DFT results

Task: estimate the DFT-HSE06 result for tetragonal Li$_{2}$CsTeI (I4mm).
Answer: calculated energy gap 3.6 eV

Task: estimate the DFT-r2SCAN result for monoclinic Ru$_{2}$KO$_{8}$ (C2/m).
Answer: calculated energy gap 0.0 eV

Task: estimate the DFT-HSE06 result for Eu2PdGe (Amm2).
Answer: calculated energy gap 0.0 eV

Task: estimate the DFT-HSE06 result for monoclinic TiLaRbSe$_{4}$ (P2$_{1}$/m).
Answer: calculated energy gap 2.5 eV